First-principles data

BrIV (P2₁/m) by r²SCAN+U+rVV10 -> d_NN(V–Br) 2.65 Å, d_NN(V–I) 2.84 Å
MgNY₃ (R3̄c) by r²SCAN -> Y 4d PDOS at E_F (states/eV/Y atom) 0.68, N 2p PDOS at E_F (states/eV/N atom) 0.017
AsTe₄Y₅ (I4/mmm) by r²SCAN+rVV10 -> N(E_F) with SOC 0.40 per eV per atom
DyCoO3 (Pnma) by HSE (remark: 4f levels left out) -> theoretical lowest direct bandgap 3.17 eV
CaGe₂Ir₂ (I4/mmm) by r²SCAN -> formation energy -0.74 eV/atom
AsCsNaRb (P3̄m1) by r²SCAN+rVV10 -> Rb NQCC (absolute value) 4.60 MHz, max. NQR freq. (Rb) 2.30 MHz, V_zz(Na) 1.97 ×10²¹ V/m², sodium electric field gradient (EFG) asymmetry parameter 0.00, Na NQCC (absolute value) 4.94 MHz, max. NQR freq. (Na) 2.47 MHz
AsBiO₅Ti (P1̄) by r²SCAN+rVV10 -> Ti NQCC (absolute value) 32.2 MHz, max. NQR freq. (Ti) 6.85 MHz, V_zz(As) -24.9 ×10²¹ V/m², arsenic electric field gradient (EFG) asymmetry parameter 0.11, As NQCC (absolute value) 187 MHz, max. NQR freq. (As) 93.7 MHz
Al₂Hf₂Ir₂MgMn (P4̄m2) by r²SCAN -> density of states at the Fermi energy 0.17 per eV per atom
InSn₂Zn (P4/mmm) by r²SCAN -> 400–700 nm absorption cross section per volume of a sphere in water in the small-particle limit 3.6 μm²/μm³, 700–1350 nm absorption cross section per volume of a sphere in water in the small-particle limit 0.98 μm²/μm³
CeVO4F (C2/m) by r²SCAN -> volume per atom 15.5 Å^3/atom
Al₈LaSr₃ (R3m) by r²SCAN -> shear modulus 42.9 GPa, Young's modulus (Y) 103 GPa, Poisson coefficient 0.20, density ρ 3.69 g/cm³, bulk modulus 56.2 GPa, universal anisotropic index 0.00
BaCa₂Zn (P4/mmm) by r²SCAN -> d_NN(Ca–Zn) 3.21 Å, nearest-neighbour spacing d(Ba–Ba) 3.80 Å
NiPo (P63/mmc) by r²SCAN -> L* 84, CIELAB a* -1, CIELAB b* (+ yellow, − blue) 20, CIE 1976 a,b chroma 20
Ag₂BaInMg (I4̄m2) by r²SCAN -> formation energy -0.29 eV/atom
InLaMgZn₂ (I4̄m2) by r²SCAN -> nearest-neighbour spacing d(Zn–Zn) 2.43 Å, d_NN(Mg–Zn) 2.76 Å, d_NN(Zn–In) 2.76 Å, d_NN(La–Zn) 3.36 Å
AlSe (C2/m) by r²SCAN+rVV10 -> electron mass parallel to the b-axis 0.80 m0, m_e* at 24° from [101] 0.81 m0, m_e* at 6° from [101̄] 1.6 m0
Ba₄H₁₄Mg₃ (P6̄2m) by r²SCAN + SOC -> spin-orbit-induced spin splitting in the valence band 0.00 meV, conduction-band spin splitting 0.00 meV
Sc2Co2In (Cmmm) by r²SCAN -> (ρλ)_max (worst transport axis) 35.7 ×10⁻¹⁶ Ω m², degree of transport spin polarisation 32 %
Br₅FK₆ (C2/m) by r²SCAN+rVV10 -> formation energy -2.10 eV/atom
HoPm₃S₈Tl₄ (R3̄m) by r²SCAN+rVV10 -> volume per atom 26.8 Å^3/atom
CeHf7O16 (P1) by r²SCAN -> C45 -19.6 GPa, C46 2.3 GPa, C56 -3.4 GPa
Ba4Te2I3 (P-3m1) by r²SCAN+rVV10 -> N(E_F) with SOC 0.21 per eV per atom
As₂Ba₂Ir₂N (P1̄) by r²SCAN -> Ba 5d PDOS at E_F (states/eV/Ba atom) 0.26, Ir 5d PDOS at E_F (states/eV/Ir atom) 0.60, As 4s PDOS at E_F (states/eV/As atom) 0.020, As 4p PDOS at E_F (states/eV/As atom) 0.34, N 2p PDOS at E_F (states/eV/N atom) 0.33
CaNi₂Sn (Pmma) by r²SCAN -> Ca 3d PDOS at E_F (states/eV/Ca atom) 0.26, Ni 3d PDOS at E_F (states/eV/Ni atom) 0.93, Sn 5s PDOS at E_F (states/eV/Sn atom) 0.061, Sn 5p PDOS at E_F (states/eV/Sn atom) 0.54
C₁₇H₁₆Br₂N₂ (P2₁) by r²SCAN+rVV10 -> electron eff. mass (8° off the (100) normal) 1.6 m0, electron mass parallel to the b-axis 3.9 m0, effective electron mass at 8° to the c direction 6.0 m0
Ag₃AlMg₂ (Cmcm) by r²SCAN -> L* 85, CIELAB a* -2, CIELAB b* (+ yellow, − blue) -4, CIE 1976 a,b chroma 5
PrNi2 (Fd-3m) by r²SCAN -> R at λ = 450 nm 61 %, R at λ = 550 nm 60 %, R at λ = 633 nm 58 %, R at λ = 650 nm 57 %
C₂₈H₂₈P₆ (P1̄) by r²SCAN+rVV10 -> formation energy 0.00 eV/atom
Ba₂Cl₈Np (C2/m) by r²SCAN+rVV10 -> unsigned on-site spin magnetic moment (Np, w/ SOC) 2.76 μB, total spin magnetization with SOC 2.88 μB per formula unit
C14H14ClN3O (P-1) by r²SCAN+rVV10 shifted to the HSE06 gap -> long-wavelength index of refraction 1.79, high-frequency dielectric constant 3.20, n at 589 nm 1.84, zero-frequency electronic birefringence Δn(0) 0.282, optical anisotropy Δn (589 nm) 0.319, ν_d 22
La10US16 (P-4) by r²SCAN -> volume per atom 24.8 Å^3/atom
CaY₄Zn₅ (P4/mmm) by r²SCAN -> d_NN(Y–Zn) 3.04 Å, d_NN(Ca–Zn) 3.20 Å